Simulation summary

SevenNet-l3i5 (machine-learned potential) predicts that TaNb2SiC4 (P3m1) (P3m1 order with 10% unlike pairs) has a ΔE relative to the P3m1 ordered structure (40% unlike pairs) of -5.807 meV/atom.